Within hybrid DFT (HSE06), F on O's site in amorphous Ga-Zn oxide (Ga:Zn = 2:1) (at an O site originally bonded to Ga at 1.82 Å, Ga at 1.95 Å, Zn at 1.98 Å) (remark: a learned potential made the glass; not checked against measurements; one site in one model) is found to have a Fermi level, counted upwards from the conduction band minimum, at which the ion takes two electrons and parts into a neutral O vacancy and a distant ion (charge +1) of 0.18 eV.
Within r2SCAN+rVV10, the band of the O-H stretch of hydrogen-bonded OH bonded to Hf and Si (one mode per cell) at the reacting site after the step O-HfCl3* + H2 → O-HfHCl2* + HCl (earlier: HfCl4 binds at O-H and loses Cl as HCl) on α-cristobalite SiO2(101) with 4.9 single silanols per nm² (1.6 nm² cell) (remark: such values missed their lab check in r2SCAN+rVV10; the product may have lower forms) is found to have a harmonic wavenumber of 3552 1/cm and a harmonic band position after H → D exchange of 2587 1/cm.